Simulation summary

Pd2Si on Ge(110) | r2SCAN with HSE06 band edges | electron barrier height: 0.629 eV | hole barrier height: 0.0233 eV